* V_C near the SiO2/4H-SiC(1-100) interface, at a depth of 2.0 Å in the 4H-SiC from interface 1, site bound to 4 Si: HSE06 (remark: one site in one model; a metastable level; this method missed its lab check) ε(-1/-2) − E_VBM, a-SiO2 5.03 eV, E_CBM(a-SiO2) − ε(-1/-2) 2.44 eV
* interstitial O near the interface of SiO2 on the polar faces of GaN, 0.8 Å into the amorphous SiO2 from interface 1, the Ga face, (0001), of GaN against SiO2, bonded to 2 Ga + 1 Si at charge +1, bonded to 1 Ga + 1 Si at charge -2: HSE06 (remark: one site in one model; the defect moves or rebonds away from this site; this method missed its lab check) ε(0/-2) − E_VBM, a-SiO2 3.10 eV, E_CBM(a-SiO2) − ε(0/-2) 4.38 eV